{"compound": "the reaction Rh(C2H4)2(acac)* → Rh(C2H4)(acac)* + C2H4* on Rh(111) precovered with 23.5 B per nm²", "system": "1.57 nm² cell, acac: acetylacetonate", "method": "optB88-vdW//rev-vdW-DF2", "remark": "the same calculation in rev-vdW-DF2 missed its lab check on clean surfaces' barriers; an adsorbed state may be short-lived; the layer has a lower arrangement that the search missed; the surface itself rearranges; the search may have missed a lower arrangement of the layer", "forward barrier E_a,fwd, referenced to the adsorbed reactant [eV]": 0.37}